Computed values

| formula | system | functional | remark | segregation energy from the film's middle (negative if favorable) [eV per Sr] |
|---|---|---|---|---|
| unsupported 6-cation-layer ZrO2 (001) slab cleaved from the monoclinic P21/c phase | 1 Sr_Zr and 1 V_O in a bare 2×1 cell of 54 Å², dopants in the first subsurface cation layer | one-shot HSE06 on r2SCAN+rVV10 orbitals and geometries | the same calculation in r2SCAN+rVV10 missed its lab check; the doped film is only metastable with the dopants in the middle | -0.920 |